Simulation summary

Compound & Symmetry & System & Method & Remark & Result \\
\hline
A-type lanthanum(III) oxide & - & cobalt dopant on a lanthanum site (Co$_\text{La}$), net spin moment: 5 μB for charge +3, 6 μB for charge +2 & HISS & the same atoms are lower as another defect; may be a broken-symmetry spin state; the spin is unsure; the host also self-traps holes; such barriers missed their lab check, and real ones can be far lower & classical hole-capture energy barrier from the crossing of the configuration-coordinate curves, initial charge +2 0.00 eV; Marcus hole-capture barrier, q = +2 0.00 eV \\
zinc-blende gallium(III) arsenide & F$\bar{4}$3m, no. 216 & chromium dopant on a gallium site (Cr$_\text{Ga}$), global-minimum configuration found for each charge state & HSE & - & CTL (+1/0) referenced to the valence band edge, cell volume changed hydrostatically by -1.5% 0.107 eV; CTL (+1/0) referenced to the valence band edge, cell volume changed hydrostatically by +1.5% 0.110 eV; (+1/0) charge transition level above the VBM at -1% strain under uniaxial stress along [110], most favorable defect orientation 0.031 eV; (+1/0) charge transition level above the VBM at +1% strain under uniaxial stress along [110], most favorable defect orientation 0.025 eV \\
the reaction Ni(CH2CHCH)(Cp)* → Ni(Cp)* + CH2CHCH* on Ni-terminated δ-Ni2Si(100) (axes b < a < c) & - & - & harmonic transition-state theory on rev-vdW-DF2 & this method missed its lab check on barriers; an adsorbate's ring lies on the surface, and has nearly left its metal & log10 of the forward rate coefficient in s⁻¹ at 200 °C 9.3; log10 of the forward rate coefficient in s⁻¹ at 300 °C 10.0; log10 of the forward rate coefficient in s⁻¹ at 400 °C 10.5 \\
Si$_{3}$H$_{8}$* → SiH$_{3}$SiH$_{2}$SiH$_{2}$* + H* on Si/Ti-terminated Ti$_{5}$Si$_{3}$(0001) & - & - & harmonic transition-state theory on optB88-vdW//rev-vdW-DF2 & the same calculation in rev-vdW-DF2 missed its lab check on barriers; the program warned about an electronic state; it probably has a faster way to split & log10 of the forward rate coefficient in s⁻¹ at 200 °C 9.7; log10 of the forward rate coefficient in s⁻¹ at 300 °C 10.1; log10 of the forward rate coefficient in s⁻¹ at 400 °C 10.4; base-10 logarithm of the reactive sticking coefficient at 300 °C 0.0 \\
amorphous ternary oxide containing indium and gallium in a mole ratio of 2 to 1 & - & O atom (bonded to 3 In and 1 Ga; 3.35 Å from the defect) at interstitial H (charge +1; as a hydroxyl; nearest metals In at 2.5 Å, In at 2.6 Å, In at 2.8 Å, Ga at 2.8 Å and In at 3.1 Å) & LAK on r2SCAN geometries & such values missed their lab check; a learned potential made the glass & ¹⁷O NMR quadrupolar coupling parameter C_Q 3.60 MHz \\
gas-phase YCl$_{3}$ + SiF$_{2}$ → Y(SiClF$_{2}$)Cl$_{2}$ insertion intermediate & - & singlet state, off-pathway, with both old and new bonds present & r2SCAN-D4//ωB97X-D3(BJ) & not checked against measurements & H$_{rel}$ (298 K, separated reactants as zero) -118.8 kJ mol⁻¹ \\
orthorhombic tritantalum pentanitride & - & vanadium dopant on a tantalum site, site 8f (6 N, ⟨d⟩ = 2.09 Å), Δμ(V) = -1.69 eV, Δμ(Ta) = -1.68 eV & r2SCAN with HSE06 band edges & not checked against measurements & energy of formation for net charge +4 with the electron chemical potential at the VBM -0.86 eV; energy of formation for net charge +3 with the electron chemical potential at the VBM 0.07 eV; energy of formation for net charge +2 with the electron chemical potential at the VBM 1.12 eV; energy of formation for net charge 0 with the electron chemical potential at the VBM 1.67 eV; energy of formation for net charge -1 with the electron chemical potential at the VBM 3.37 eV; energy of formation for net charge -2 with the electron chemical potential at the VBM 5.25 eV \\
amorphous Ga-Zn oxide (Ga:Zn = 1:1) & - & O atom (bonded to 2 Ga and 1 Zn; 2.55 Å from the defect) at interstitial H (charge +1; as a hydroxyl; nearest metals Ga at 2.4 Å, Zn at 2.7 Å, Ga at 2.8 Å, Zn at 2.8 Å and Ga at 3.4 Å) & r²SCAN & not checked against measurements; a learned potential made the glass; without the cell's charged background, about 0.2 eV higher per unit of positive charge; with the core hole its sign may differ & initial-state O 1s core-level shift (CLS) from the mean O binding energy in the defect-free film 0.19 eV; O 1s BE shift (initial state only, same atom, defective minus pristine) 0.08 eV \\
SrF2(111) & - & reaction SrI* + F* + HI(g) → SrI2* + HF(g) at a top Sr atom (originally bonded to 7 F), 1.29 nm² cell & HSE06-D3(BJ)//r2SCAN+rVV10 & not checked against measurements; a state may be metastable & ΔE of ligand uptake -0.32 eV \\
amorphous ternary oxide containing indium and zinc in a mole ratio of 2 to 1 & - & O atom (bonded to 2 In and 1 Zn; 2.85 Å from the defect) at interstitial H (charge -1; as H on metal; nearest metals Zn at 1.7 Å, In at 1.9 Å, Zn at 2.8 Å, Zn at 3.0 Å and Zn at 3.4 Å) & HSE06 on r2SCAN geometries & such values missed their lab check; a learned potential made the glass; usually not the lowest form at this charge; includes a lasting rearrangement of the glass & ¹⁷O NMR quadrupolar coupling parameter C_Q 5.19 MHz \\
hydrolysis of Si(OSiH$_{3}$)$_{3}$–OH (a cluster mimicking SiO$_{2}$) at the Si–O bond promoted by H$_{2}$SO$_{4}$(aq) & - & associative mechanism, 3 additional explicit waters, preformed etchant complex at 1 mol/L & r2SCAN-D4/SMD//B3LYP-D4 & this method missed its lab check; the change with temperature is unreliable & base-10 logarithm of the per-bond Eyring rate in s⁻¹ at 80 °C and a pre-associated etchant concentration of 1 mol L⁻¹ 0.1; base-10 logarithm of the per-bond Eyring rate in s⁻¹ at 160 °C and a pre-associated etchant concentration of 1 mol L⁻¹ 0.7 \\
4H-carborundum & - & boron dopant on a carbon site paired with a beryllium dopant on a silicon site (B$_\text{C}$–Be$_\text{Si}$), global-minimum configuration found for each charge state & DD-r2SCAN & not checked against measurements & P$_{min}$ (q = -2, E$_{F}$ at VBM), lowest principal value of the elastic dipole tensor P$_{ij}$ (P > 0 for expansion) 0.3 eV; middle principal elastic dipole moment at charge -2, Fermi level at VBM (sign convention: positive expands the crystal) 5.3 eV; P$_{1}$ in the -2 charge state for E$_{F}$ = E$_{v}$ (elastic dipole principal values ordered P$_{1}$ ≥ P$_{2}$ ≥ P$_{3}$, positive for dilatation of the crystal) 13.5 eV \\
H-terminated Si(111) & - & neutral Pb atom on Si's site, 1.15 nm² surface cell & HSE06-D3(BJ)//r2SCAN+rVV10 & r2SCAN+rVV10 missed its lab check & energy change on moving the substituent from the eighth atomic layer to the outermost layer (negative if favourable) 0.22 eV; layer-8-to-layer-2 segregation energy, negative if favored 0.00 eV; energy change on moving the substituent from the eighth atomic layer to the third (negative if favourable) -0.10 eV; E$_{seg}$, L8 → L4 (negative if favorable) -0.02 eV \\
bixbyite In2O3 & Ia-3 & Hf on In's site next to Mg on In's site, charge +1, spin 1/2, on the In site with 6 O at a mean 2.18 Å and the In site with 6 O at a mean 2.19 Å, about C1 symmetry, nucleus: In with 6 O at 2.13 to 2.19 Å, 2.19 Å from the atom with the most spin & PBEsol on HSE06 geometries & the isotropic part lacks core polarization & A$_{iso}$(¹¹⁵In) -133 MHz; ¹¹⁵In dipolar hyperfine coupling T (A∥ = A$_{iso}$ + 2T) -2.20 MHz \\
Ni at the Σ19 (331)[1$\bar{1}$0] symmetric tilt grain boundary in fcc Cu & - & taking the place of copper atoms, 3.59 solute atoms per square nanometre & PBEsol + Landauer transport & the same calculation in r2SCAN missed its lab check on pure metals' clean boundaries; the solute hardly binds there; the solute's site lies off the boundary plane; may not be converged & Δγ$_{GB}$ (specific resistance change from the clean GB) 0.030 fΩ m²; resistance-area product 0.281 fΩ m²; mean electron reflectivity 24.6 %; conductance per area from the Landauer formula 0.8729 ×10¹⁵ S/m² \\
Mo2C & Pbcn & N trapped at a vacancy of C & RPBE on rescaled r2SCAN geometries & not checked against measurements; the lowest interstitial has a host atom off its site, which may take a high barrier to reach; in the undisturbed crystal it would dissolve less, bind to vacancies more strongly and perhaps move faster & common logarithm of the vacancy content per matrix atom that puts half of the N in N–vacancy complexes at 100 °C -27.0; common logarithm of the vacancy content per matrix atom that puts half of the N in N–vacancy complexes at 400 °C -15.0; common logarithm of the vacancy content per matrix atom that puts half of the N in N–vacancy complexes at 800 °C -9.4 \\